formula & symmetry & method & energy of formation [eV per atom] \\
\hline
cubic copper aluminum sulfide Cu$_3$AlS$_4$ & P$\bar{4}$3m & r2SCAN meta-GGA & -0.6 \\
orthorhombic scandium selenide Sc$_3$Se & Cmcm & r2SCAN+rVV10 & -0.9 \\